## InZn5 (P4/mmm)
DFT (PBEsol) results
density of states N(E) averaged over approximately E_F ± 0.2 eV: 0.295 states/eV per atom
elastic modulus C11: 101.3 GPa
elastic modulus C12: 68.13 GPa
elastic modulus C13: 56.00 GPa
elastic modulus C33: 99.67 GPa
elastic modulus C44: -4.92 GPa